DFT results

Ga2AlAs2Sb [No. 156], neutral Al-on-As antisite defect (next to 4 Ga), supercell of 24 atoms; PBE; calculated energy of the lowest unoccupied state relative to the highest occupied state 0.000 eV
SnGe11 [No. 156]; GFN1-xTB (tight binding); calculated energy of the lowest unoccupied state relative to the highest occupied state 0.000 eV
Ge11Si [No. 156], neutral Si-on-Ge antisite defect (site 8 of 11), supercell of 48 atoms; PBEsol; calculated energy of the lowest unoccupied state relative to the highest occupied state 0.000 eV
Se [No. 152], substitutional Bi impurity, sublattice concentration 1/27; PBE+D3; calculated energy of the lowest unoccupied state relative to the highest occupied state 0.000 eV
BaTiSe2H2 [No. 25], Bi substituting for Se (6-fold site), sublattice concentration 1/8; HSE06 (remark: doubtful: the moment doesn't fit the electron count, so bands are partly filled on this k-mesh); calculated energy of the lowest unoccupied state relative to the highest occupied state 0.000 eV; net μ_spin per cell 0.749 Bohr magnetons; highest spin magnetic moment among all atomic sites 0.224 Bohr magnetons
Hg2Zn3S2Se3 [No. 8]; WC; calculated energy of the lowest unoccupied state relative to the highest occupied state 0.000 eV
In3Ga3P2As4 [No. 3], Si substituting for P, sublattice concentration 1/4; PBE; calculated energy of the lowest unoccupied state relative to the highest occupied state 0.000 eV
SnPt2S6, Br substituting for S (next to 1 Pt and 2 Sn) in a sheet, sublattice concentration 1/18; HSE03; calculated energy of the lowest unoccupied state relative to the highest occupied state 1.268 eV; net μ_spin per cell 1 Bohr magnetons; highest spin magnetic moment among all atomic sites 0.404 Bohr magnetons
NbOI2 [No. 1], neutral O monovacancy, supercell of 32 atoms; LDA; calculated energy of the lowest unoccupied state relative to the highest occupied state 0.033 eV
Te [P3121], Cl substituting for Te, 1 in 27; PBEsol; calculated energy of the lowest unoccupied state relative to the highest occupied state 0.000 eV
GaAlNP [P3m1], neutral P interstitial, under +0.8% of biaxial strain in the (0001) plane, 32-atom cell; BLYP (remark: doubtful: the moment doesn't fit the electron count, so bands are partly filled on this k-mesh); calculated energy of the lowest unoccupied state relative to the highest occupied state 0.000 eV
Al3PAs2 [No. 21], neutral Al-on-As antisite defect (site 1 of 3), supercell of 24 atoms; LDA; calculated energy of the lowest unoccupied state relative to the highest occupied state 0.000 eV